cubic Li3NbO4 in I-43m, vanadium-on-niobium substitution, 1 in 4 by DFT (PBEsol) => energy of substitution 1.25 eV
rhombohedral US2Cl2 in R-3m by rVV10 (remark: doubtful) => directional harmonic mean hole mass ⟨1/mh*⟩⁻¹ 2.601 m0
rhombohedral SrMgSe2 (10-10) in R-3m, 9.5 Å film by TASK (remark: doubtful: the cells may differ in a second way, such as a distortion that only some of them made, so their differences needn't come from the stated change) => electron affinity (EA) 1.84 eV
monoclinic Pt3Cu2Al10 in C2/m, neutral Al_i, 45-atom cell, from the pure elements by r2SCAN+SOC (remark: doubtful: it includes the strain energy of another functional's geometry) => ΔEf -0.03 eV
CaY3Bi4 in P2/c, (010) surface, 8.8 Å film by HSEsol (remark: doubtful: it includes the strain energy of another functional's geometry) => surface energy γ 0.81 J/m²
hexagonal NbPtCu in P-6m2, neutral V_Cu, 36-atom cell by DFT (PBEsol) => D(E) averaged from about 0.4 eV below to about 0.4 eV above EF 0.622 states/eV per atom
tetragonal Ca6LaTe8 in I4/mmm, neutral H_i, 30-atom cell by TASK => D(E) averaged from about 0.4 eV below to about 0.4 eV above EF 0.320 states/eV per atom
tetragonal SrPtAl6 in P4/mmm, neutral V_Al (5-fold site), 32-atom cell by DFT (PBEsol) => D(E) averaged from about 0.4 eV below to about 0.4 eV above EF 0.331 states/eV per atom
orthorhombic HfO2 in Pbcn, F_O, 1 in 16 by r2SCAN+D3(BJ)-ATM => theoretical largest gap near EF 5.111 eV, theoretical energy of the lowest unoccupied state relative to the highest occupied state 0.000 eV [experiment: undoped HfO2 (monoclinic, P21/c): band gap 6.0 eV (approximate)]
rhombohedral HfV3C4 (11-20) in R-3m, 6.0 Å film by DFT (r2SCAN) => surface energy γ 3.07 J/m²
trigonal Sc6RuP2 in P31m, neutral H_i, 27-atom cell by hybrid DFT (HSE06) => D(E) averaged from about 0.4 eV below to about 0.4 eV above EF 0.615 states/eV per atom
rhombohedral SrLaAsSe in R3m, Bi_Se, 1 in 7 by DFT (PBEsol) (remark: doubtful) => cell spin magnetic moment 0.482 μB, largest on-site spin moment 0.065 μB
tetragonal Ti4WGe3 (101) in I4/mcm, 11.3 Å film by DFT (r2SCAN) => surface energy γ 2.00 J/m²
Rb2PdO2 in Cmc21, K substituting for Rb (4-fold site), 1 in 12 by MACE-MPA-0 (machine-learned potential) => energy of substitution -0.17 eV
Sn2PtSe6 in R-3 by HSEsol => theoretical band gap 1.31 eV
tetragonal Ti2NbZn3 in P4/mmm by PET-MAD-S 1.6 (machine-learned potential) => bulk modulus B 119 GPa